VInBiF6 (P3) / DFT-r2SCAN (remark: doubtful: two programs disagree under PBEsol) / calculated energy gap 1.14 eV
TaAl (P21/m) / DFT-PBEsol / ΔHf -0.22 eV atom⁻¹; vs observed: TaAl (phase not stated): formation enthalpy = -19.2 kcal/mol (298 K)